Formula; Symmetry; Case; Theory; Remark; Result
cubic aluminum arsenide; -; chromium-for-aluminum substitution, total magnetic moment 3 μB for q = 0 and 4 μB for q = -1; HISS; such values missed their lab check; "vertical optical emission energy, conduction band to defect, charge 0 before capture 1.23 eV; vertical photoionisation energy for electron release from charge state -1 1.64 eV; vertical luminescence energy for valence-band hole capture, initial defect charge -1 0.74 eV; vertical absorption energy for exciting a valence band electron to the defect at charge 0 1.14 eV"
cubic copper; Fm-3m, cubic; cleavage along a (111) plane doped with Bi at Cu sites, 1 Bi per 9 primitive in-plane unit cells (planar density 2.01 × 10¹⁴ cm⁻²), electrically neutral cell, fracture plane between layers initially 2.06 Å apart; RPBE on rescaled r2SCAN geometries; not checked against measurements; relaxed work of separation W_sep (both surfaces combined) 1.526 J m⁻²
surface-hydroxylated m-HfO2(-111) (2.3 OH_t and 2.3 OH_br per nm²); -; "O atom (bonded to S, and to Hf of the surface; one of 2 alike) of intact adsorbed SO2, surface concentration Γ = 0.76 nm⁻²"; PBEsol ΔSCF on r2SCAN+rVV10 geometries; not checked against measurements; O 1s core-level shift (CLS) from the line of O bound to S in gas-phase SO2 -3.12 eV
substitutional N on the Si site near the Si(001) surface covered with SiO2; -; site bonded to 2 O + 2 Si, 1.5 Å into Si from interface 2; hybrid DFT (HSE06); "one site in one model; its rebonding leaves an atom further out short of a bond"; "net magnetic moment (spin only) in charge state 0 1 Bohr magnetons; closest-neighbor bond length of the N atom, to Si, charge state 0 1.765 angstrom; IAO partial charge on N (charge state 0) -1.05 e; largest Hirshfeld atomic magnetic moment, on Si, in charge state 0 0.46 Bohr magnetons"
an O vacancy near the interface of amorphous HfO2 on amorphous In2O3; -; 4.1 Å into the amorphous HfO2 from interface 1, at a site bonded to 4 Hf; TASK; "one site in one model; shallow levels aren't counted; the defect moves or rebonds away from this site; a lower structure may be missing"; stable charge state across the a-In2O3 band gap 2 e
the reaction Hf(CH3)(NH3)Cp2* → Hf(NH3)Cp2* + CH3* on Hf/N-terminated HfN(100); -; -; harmonic transition-state theory on r2SCAN+rVV10//rev-vdW-DF2; "the same calculation in rev-vdW-DF2 missed its lab check on barriers; only an estimate, as no saddle converged"; "200 °C forward rate constant, log10(k/s⁻¹) 7.6; 300 °C forward rate constant, log10(k/s⁻¹) 8.5; 400 °C forward rate constant, log10(k/s⁻¹) 9.2; log10 kb (s⁻¹ per site, unit coverages) at 300 °C -5.9"
oxidative attack of aqueous H2O2, together with HF, on the Si–Ge bond of the SiGe model cluster Si(GeH3)3-GeH3; -; 3 more explicit waters, c(etchant) = 1 mol/L, etchant preassembled, oxidation in one step; PBE0-D3(BJ)/SMD//B3LYP-D4; "this method missed its lab check; ωB97M-V's barriers for Ge and SiGe are far above those from measured etch rates"; "ΔG‡ at 25 °C (maximum rise in G from the reactants or any prior minimum) 134.5 kJ mol⁻¹; log10 of the per-bond transition state theory rate in s⁻¹ at 25 °C with 1 M preformed etchant complex -10.8"
vacant O site in amorphous Al–Sn–Zn oxide (Al:Sn:Zn = 1:2:4); -; -; DD-PBE0; "a learned potential made the glass; not checked against measurements"; standard deviation over sites of the lowest single-hop vacancy migration barrier, charge +2 0.40 eV